First-principles data

Task: estimate the r2SCAN+rVV10 result for ordered In0.75Ga0.25P in P-43m.
Answer: magnetic moment 0.00 μB per atom

Q: What does r2SCAN+rVV10 give for NaZn2GaSe4 in I-4?
A: The magnetic moment is 0.00 μB per atom.

Task: estimate the r2SCAN+D4 result for Hf2Bi in C2/m.
Answer: magnetic moment 0.00 μB per atom

Q: What does r²SCAN give for Mn13Ge2 in P-1?
A: The magnetic moment is 0.00 μB per atom.